| compound | space group | case | functional | adsorption energy of whole CH4 in r2SCAN [eV] |
|---|---|---|---|---|
| PPd12Y4 | Im-3m | (111) slab | r2SCAN meta-GGA | -0.26 |
| GaGeHf | Cmcm | (010) slab | r2SCAN meta-GGA | -0.06 |
| La3NiGa | C2/m | (20-3) surface | r2SCAN meta-GGA | -0.16 |
| O6SrY4 | Cmcm | (130) slab | r2SCAN meta-GGA | -0.18 |
| TiNiGe | Pnma | (210) surface | r2SCAN meta-GGA | -0.21 |
| Co3Ni5 | P2/m | (012) slab | r2SCAN meta-GGA | -0.06 |
| LaMgRh | Pnma | (101) surface | r2SCAN meta-GGA | -0.21 |
| BaMg8Zn4 | I4/mmm | (110) slab | r2SCAN meta-GGA | -0.14 |
| AlZn3Zr2 | Pmm2 | (111) slab | r2SCAN meta-GGA | -0.25 |
| chalcopyrite As2MgSi | - | (110) slab | r2SCAN meta-GGA | -0.13 |
| NbSn2 | Fddd | (011) slab | r2SCAN meta-GGA | -0.16 |
| GaRh2Y2 | Immm | (112) slab | r2SCAN meta-GGA | -0.24 |
| Ti5Cu | Cmmm | (010) surface | r2SCAN meta-GGA | -0.18 |
| Rh2SiY2 | C2/c | (11-1) slab | r2SCAN meta-GGA | -0.22 |
| GdNbO4 | C2/c | (110) surface | r2SCAN meta-GGA | -0.24 |
| CaIn2P2 | P63/mmc | (10-10) surface | r2SCAN meta-GGA | -0.13 |
| AlBi5GeO12 | C2 | (100) slab | r2SCAN meta-GGA | -0.13 |
| B2Ni5Pr | Immm | (103) slab | r2SCAN meta-GGA | -0.26 |
| CaCu4Sn2 | I4/mcm | (100) slab | r2SCAN meta-GGA | -0.23 |
| AlB2-type B2Sc | P6/mmm | (10-11) slab | r2SCAN meta-GGA | -0.15 |
| A15 Nb3Pb | Pm-3n | (100) surface | r2SCAN meta-GGA | -0.20 |
| AuMgZn2 | I4/mmm | (112) slab | r2SCAN meta-GGA | -0.07 |
| SrNiGe2 | Cmcm | (110) surface | r2SCAN meta-GGA | -0.17 |
| Mg2Pd5Th | I4/mmm | (114) slab | r2SCAN meta-GGA | -0.24 |